MVS gives Cl substituting for O (4-fold site) in Na2SiTeO6 (space group R3) (1 in 24) a total magnetization of the cell of 1.004 Bohr magnetons and a maximum local spin moment of 0.264 Bohr magnetons.

optB88-vdW gives BaCaZn2Sn2 (space group Imm2) (remark: doubtful: it includes the strain energy of another functional's geometry) an energy of mixing ΔE_mix (reference states: BaZnSn and CaZnSn, both in space group P63/mmc) of 32.80 meV atom⁻¹.

r2SCAN meta-GGA predicts that the (10-10) surface plane of lanthanum bismuth selenide La3BiSe2 (space group No. 164) (t_film = 15.2 Å) has a mean nearest-neighbour distance of 3.028 angstrom, a distance between the top and bottom atomic planes of the slab of 13.77 angstrom and a shortest interatomic distance of 2.895 angstrom.

r2SCAN meta-GGA gives NiCuZnAl (space group F-43m) a calculated bandgap energy of 0.00 eV.

BLYP+D3 predicts that the (100) surface plane of sodium magnesium aluminum selenide NaMg2AlSe4 (space group No. 121) (t_film = 15.7 Å) has an E_vac − E_VBM of 5.08 eV.

r2SCAN meta-GGA predicts that W2Au10Zn3Pd (space group Amm2) has an average nearest-neighbor distance around Zn (CN = 12) of 2.856 angstrom.

r2SCAN+SOC gives the (10-10) surface plane of scandium platinum zinc silicide Sc3PtZn3Si2 (space group No. 189) (t_film = 5.6 Å) a WF of 3.51 eV.

DFT (PBEsol) predicts that Rb substituting for Ba (next to 2 Ag and 10 Ga) in Ba2AgGa3 (space group Fmmm) (1 in 8) has a substitution energy E_sub of 1.60 eV.

EAM (force field) gives the Fe-Co-Pt compound Fe4CoPt3 (space group No. 139) an elastic constant C11 of 254.6 GPa, an elastic constant C12 of 167.5 GPa, an elastic constant C13 of 185.2 GPa, an elastic constant C33 of 157.3 GPa and an elastic constant C44 of 90.19 GPa.

DFT (PBEsol) predicts that the Fe-Co-Pd-Ni compound FeCo2PdNi4 (space group No. 47) has a net magnetic moment μ of 1.13 Bohr magnetons per atom.

GAM predicts that a neutral O interstitial in ruthenium(III) iodide (RuI3) (space group No. 193) (in the iodine-rich limit, using a cell of 24 atoms) (remark: doubtful: it includes the strain energy of another functional's geometry) has an energy of formation of -0.08 eV.

HSE06 hybrid DFT predicts that FrRb2Br3 (space group P-3m1) has a calculated smallest valence-to-conduction band gap at the same k-point of 5.166 eV.

vdW-DF-cx gives the Ca-Co-In-Sn compound Ca3CoIn3Sn2 (space group No. 189) a density of electronic states g(E) within roughly 0.4 eV on either side of the Fermi level of 0.543 states/eV per atom.

DFT (PBEsol) gives the strontium nickel silicide SrNi2Si2 (space group No. 139) a compression modulus of 90 GPa.

r2SCAN+D3(BJ) predicts that neutral antisite Mo on the W sublattice (next to 5 S and 1 Te) in ordered W0.5Mo0.5S1.5Te0.5 (space group No. 6) (24-atom host supercell) has an average outward breathing displacement of the defect's nearest neighbours of 0.002 angstrom and a maximum displacement of a host atom from its unrelaxed position of 0.008 angstrom.

MACE-MPA-0 (machine-learned potential) predicts that a neutral Sn vacancy in SnGeTe3 (space group P-31m) (30-atom cell, from the pure elements) (remark: doubtful: it includes the strain energy of another functional's geometry) has an energy of formation of 1.60 eV.